Computed values

DFT (r2SCAN) gives MoPt3 (R-3m) an incompressibility of 270 GPa. DFT-LDA predicts that CsLi2Br3 (P-4m2) has an incompressibility of 23 GPa. CHGNet 0.3.0 (machine-learned potential) gives AlCr$_2$ScO$_6$ (R3) an incompressibility of 169 GPa. MACE-MPA-0 (machine-learned potential) gives GaRh$_2$YSi (P4/nmm) an incompressibility of 129 GPa. PET-OMat-S (machine-learned potential) gives Ni$_3$PtS$_6$ (R32) an incompressibility of 119 GPa. HISS predicts that tantalum digermanide (TaGe$_2$) (I4/mmm) has an incompressibility of 176 GPa. MACE-MPA-0 (machine-learned potential) predicts that PbNi$_3$CoGe (P3m1) has an incompressibility of 89 GPa. DFT (PBEsol) predicts that CuPt$_5$ (P$\bar{6}$2m) has an incompressibility of 262 GPa. hybrid DFT (HSE06) predicts that Cd$_2$Cu$_2$Ba$_2$Te$_5$ (C2/m) has an incompressibility of 31 GPa. HISS gives ZnSc$_2$LuN (P4/mmm) an incompressibility of 112 GPa. DFT (r2SCAN) gives Pb$_3$BaO$_4$ (P$\bar{6}$2c) an incompressibility of 33 GPa. PET-OMat-S (machine-learned potential) predicts that PdTi$_6$Se$_2$ (P$\bar{6}$2m) has an incompressibility of 131 GPa.